## zinc-blende Si0.5Ge0.5 (space group F-43m, cubic), C at an interstitial site, an ordered alloy, in its lowest form at each charge
HSE06 hybrid DFT results
remark: not checked against measurements
minimum principal component of the elastic dipole tensor, charge state +1, Fermi level at the valence band maximum (positive for expansion): -4.3 eV
intermediate principal component of the defect elastic dipole in charge state +1, Fermi energy at the valence-band maximum, positive for a defect that expands the host: 6.9 eV
elastic dipole tensor, max. principal value (q = +1, E_F at VBM, > 0 for expansion): 14.7 eV

## monoclinic hafnia (space group P2_1/c, monoclinic), O-site vacancy complexed with Hf-site Si, in its lowest form at each charge
HSE06 hybrid DFT results
remark: the supercell may bias an open shell's anisotropy; not checked against measurements
minimum principal component of the elastic dipole tensor, charge state -1, Fermi level at the valence band maximum (positive for expansion): -2.2 eV
intermediate principal component of the defect elastic dipole in charge state -1, Fermi energy at the valence-band maximum, positive for a defect that expands the host: 2.3 eV
elastic dipole tensor, max. principal value (q = -1, E_F at VBM, > 0 for expansion): 8.6 eV

## zinc-blende InP (space group F-43m), N on P's site next to a vacancy of P, in the lowest form on its migration path
DFT (PBEsol) results
remark: a rival form or path lies close; the same calculation in r2SCAN missed its lab check
minimum principal component of the elastic dipole tensor, charge state +1, Fermi level at the valence band maximum (positive for expansion): -18.3 eV
intermediate principal component of the defect elastic dipole in charge state +1, Fermi energy at the valence-band maximum, positive for a defect that expands the host: -15.1 eV
elastic dipole tensor, max. principal value (q = +1, E_F at VBM, > 0 for expansion): -9.5 eV

## α-quartz silica (space group P3_221, trigonal), O-site vacancy complexed with Si-site Mg, in its lowest form at each charge
DD-r²SCAN results
remark: not checked against measurements
minimum principal component of the elastic dipole tensor, charge state -2, Fermi level at the valence band maximum (positive for expansion): -2.8 eV
intermediate principal component of the defect elastic dipole in charge state -2, Fermi energy at the valence-band maximum, positive for a defect that expands the host: 4.0 eV
elastic dipole tensor, max. principal value (q = -2, E_F at VBM, > 0 for expansion): 6.5 eV

## C (carbon) (space group Fd-3m, cubic), substitutional Tc impurity, in its lowest form at each charge
DD-r²SCAN results
lowest eigenvalue of the elastic dipole tensor in charge state 0 (positive for lattice expansion): 36.7 eV
intermediate eigenvalue of the elastic dipole tensor in charge state 0 (positive for lattice expansion): 36.7 eV
largest principal value of the elastic dipole tensor in charge state 0 (positive for lattice expansion): 42.8 eV

## GaAs (gallium arsenide), Ga-site vacancy complexed with Ga-site Ti, in the lowest form on its migration path
r2SCAN meta-GGA results
remark: a rival form or path lies close; this method missed its lab check
minimum principal component of the elastic dipole tensor, charge state -2, Fermi level at the valence band maximum (positive for expansion): -5.7 eV
intermediate principal component of the defect elastic dipole in charge state -2, Fermi energy at the valence-band maximum, positive for a defect that expands the host: -4.0 eV
elastic dipole tensor, max. principal value (q = -2, E_F at VBM, > 0 for expansion): -3.1 eV

## Si (silicon), substitutional Pd impurity, in its lowest form at each charge
HSE06 hybrid DFT results
remark: the spin is unsure
lowest eigenvalue of the elastic dipole tensor in charge state 0 (positive for lattice expansion): -6.5 eV
intermediate eigenvalue of the elastic dipole tensor in charge state 0 (positive for lattice expansion): -6.2 eV
largest principal value of the elastic dipole tensor in charge state 0 (positive for lattice expansion): 8.7 eV

## wurtzite GaN (space group P63mc), interstitial Li, in its lowest form at each charge
HSE06 hybrid DFT results
remark: not checked against measurements
minimum principal component of the elastic dipole tensor, charge state +1, Fermi level at the valence band maximum (positive for expansion): 4.3 eV
intermediate principal component of the defect elastic dipole in charge state +1, Fermi energy at the valence-band maximum, positive for a defect that expands the host: 7.1 eV
elastic dipole tensor, max. principal value (q = +1, E_F at VBM, > 0 for expansion): 7.1 eV

## InGaZnO4 (IGZO) (space group P2/m, monoclinic), In-site vacancy complexed with In-site Sn, with its cations ordered, in its lowest form at each charge
HSE06 hybrid DFT results
remark: the supercell may bias an open shell's anisotropy; not checked against measurements
minimum principal component of the elastic dipole tensor, charge state -1, Fermi level at the valence band maximum (positive for expansion): -3.9 eV
intermediate principal component of the defect elastic dipole in charge state -1, Fermi energy at the valence-band maximum, positive for a defect that expands the host: -1.3 eV
elastic dipole tensor, max. principal value (q = -1, E_F at VBM, > 0 for expansion): 2.2 eV

## ZnO (zinc oxide), O-site vacancy complexed with O-site F, in the lowest form on its migration path
HSE06 hybrid DFT results
remark: a rival form or path lies close; not checked against measurements
minimum principal component of the elastic dipole tensor, charge state +1, Fermi level at the valence band maximum (positive for expansion): -3.0 eV
intermediate principal component of the defect elastic dipole in charge state +1, Fermi energy at the valence-band maximum, positive for a defect that expands the host: -2.0 eV
elastic dipole tensor, max. principal value (q = +1, E_F at VBM, > 0 for expansion): -0.1 eV

## rutile germania, Ge-site Ti, in its lowest form at each charge
HSE06 hybrid DFT results
remark: the supercell may bias an open shell's anisotropy; not checked against measurements
minimum principal component of the elastic dipole tensor, charge state -1, Fermi level at the valence band maximum (positive for expansion): 4.5 eV
intermediate principal component of the defect elastic dipole in charge state -1, Fermi energy at the valence-band maximum, positive for a defect that expands the host: 12.1 eV
elastic dipole tensor, max. principal value (q = -1, E_F at VBM, > 0 for expansion): 14.5 eV

## beta-silicon nitride, Si-site Re, in its lowest form at each charge
HSE06 hybrid DFT results
remark: the supercell may bias an open shell's anisotropy; not checked against measurements
lowest eigenvalue of the elastic dipole tensor in charge state 0 (positive for lattice expansion): 4.6 eV
intermediate eigenvalue of the elastic dipole tensor in charge state 0 (positive for lattice expansion): 14.9 eV
largest principal value of the elastic dipole tensor in charge state 0 (positive for lattice expansion): 18.1 eV

## MgO (space group Fm-3m), F on O's site next to a vacancy of O, in the lowest form on its migration path
DFT (PBEsol) results
remark: a rival form or path lies close; not checked against measurements
minimum principal component of the elastic dipole tensor, charge state +1, Fermi level at the valence band maximum (positive for expansion): 4.5 eV
intermediate principal component of the defect elastic dipole in charge state +1, Fermi energy at the valence-band maximum, positive for a defect that expands the host: 4.7 eV
elastic dipole tensor, max. principal value (q = +1, E_F at VBM, > 0 for expansion): 5.1 eV

## θ-aluminum oxide (space group C2/m, monoclinic), O-site vacancy complexed with an O-site vacancy, in its lowest form at each charge
r2SCAN meta-GGA results
remark: the supercell may bias an open shell's anisotropy; not checked against measurements
minimum principal component of the elastic dipole tensor, charge state -1, Fermi level at the valence band maximum (positive for expansion): -6.0 eV
intermediate principal component of the defect elastic dipole in charge state -1, Fermi energy at the valence-band maximum, positive for a defect that expands the host: -1.7 eV
elastic dipole tensor, max. principal value (q = -1, E_F at VBM, > 0 for expansion): 2.3 eV

## cubic yttria, Y-site Sn, in its lowest form at each charge
HSE06 hybrid DFT results
remark: not checked against measurements
minimum principal component of the elastic dipole tensor, charge state -1, Fermi level at the valence band maximum (positive for expansion): 7.1 eV
intermediate principal component of the defect elastic dipole in charge state -1, Fermi energy at the valence-band maximum, positive for a defect that expands the host: 7.1 eV
elastic dipole tensor, max. principal value (q = -1, E_F at VBM, > 0 for expansion): 8.0 eV

## sinoite (disilicon dinitride oxide), H at an interstitial site complexed with an O-on-N antisite, in its lowest form at each charge
DD-r²SCAN results
remark: not checked against measurements
lowest eigenvalue of the elastic dipole tensor in charge state 0 (positive for lattice expansion): -3.6 eV
intermediate eigenvalue of the elastic dipole tensor in charge state 0 (positive for lattice expansion): 1.3 eV
largest principal value of the elastic dipole tensor in charge state 0 (positive for lattice expansion): 12.4 eV

## β-gallium(III) oxide, Ga-site Li complexed with O-site C, in its lowest form at each charge
DD-r²SCAN results
remark: not checked against measurements
minimum principal component of the elastic dipole tensor, charge state +2, Fermi level at the valence band maximum (positive for expansion): 4.4 eV
intermediate principal component of the defect elastic dipole in charge state +2, Fermi energy at the valence-band maximum, positive for a defect that expands the host: 11.2 eV
elastic dipole tensor, max. principal value (q = +2, E_F at VBM, > 0 for expansion): 23.6 eV

## MnP-type NiSi (space group Pnma), N on Si's site
DFT (PBEsol) results
remark: not checked against measurements
lowest eigenvalue of the elastic dipole tensor (positive for lattice expansion): -8.4 eV
second-largest principal component of the elastic dipole tensor (positive if the defect expands the lattice): -7.3 eV
highest principal component of the elastic dipole tensor, P_max (positive for expansion of the host): -1.5 eV

## zinc-blende silicon carbide, Si-site vacancy complexed with a C-site vacancy, in its lowest form at each charge
DD-r²SCAN results
remark: not checked against measurements
minimum principal component of the elastic dipole tensor, charge state -1, Fermi level at the valence band maximum (positive for expansion): -7.0 eV
intermediate principal component of the defect elastic dipole in charge state -1, Fermi energy at the valence-band maximum, positive for a defect that expands the host: 0.9 eV
elastic dipole tensor, max. principal value (q = -1, E_F at VBM, > 0 for expansion): 1.8 eV

## wurtzite AlN (space group P63mc), interstitial H, in its lowest form at each charge
DD-r²SCAN results
remark: not checked against measurements
minimum principal component of the elastic dipole tensor, charge state -1, Fermi level at the valence band maximum (positive for expansion): 2.8 eV
intermediate principal component of the defect elastic dipole in charge state -1, Fermi energy at the valence-band maximum, positive for a defect that expands the host: 7.0 eV
elastic dipole tensor, max. principal value (q = -1, E_F at VBM, > 0 for expansion): 7.0 eV

## A-type lanthana, La-site vacancy complexed with O-site N, in its lowest form at each charge
r2SCAN meta-GGA results
remark: not checked against measurements
minimum principal component of the elastic dipole tensor, charge state +2, Fermi level at the valence band maximum (positive for expansion): -0.7 eV
intermediate principal component of the defect elastic dipole in charge state +2, Fermi energy at the valence-band maximum, positive for a defect that expands the host: 0.0 eV
elastic dipole tensor, max. principal value (q = +2, E_F at VBM, > 0 for expansion): 8.6 eV

## Ir (iridium), single vacancy complexed with a substitutional Re impurity, in the lowest form on its migration path
RPBE results
remark: a rival form or path lies close; the same calculation in PBEsol missed its lab check
lowest eigenvalue of the elastic dipole tensor (positive for lattice expansion): -11.0 eV
second-largest principal component of the elastic dipole tensor (positive if the defect expands the lattice): -11.0 eV
highest principal component of the elastic dipole tensor, P_max (positive for expansion of the host): -10.9 eV

## m-zirconium dioxide, F at an interstitial site complexed with O-site F, in its lowest form at each charge
DD-r²SCAN results
remark: not checked against measurements
lowest eigenvalue of the elastic dipole tensor in charge state 0 (positive for lattice expansion): -3.5 eV
intermediate eigenvalue of the elastic dipole tensor in charge state 0 (positive for lattice expansion): 1.7 eV
largest principal value of the elastic dipole tensor in charge state 0 (positive for lattice expansion): 4.7 eV

## CuAu-I ordered In0.5Ga0.5As (space group P-4m2, tetragonal), H at an interstitial site complexed with an As-site vacancy, an ordered alloy, in its lowest form at each charge
DD-r²SCAN results
remark: not checked against measurements
lowest eigenvalue of the elastic dipole tensor in charge state 0 (positive for lattice expansion): -13.6 eV
intermediate eigenvalue of the elastic dipole tensor in charge state 0 (positive for lattice expansion): -2.6 eV
largest principal value of the elastic dipole tensor in charge state 0 (positive for lattice expansion): 4.2 eV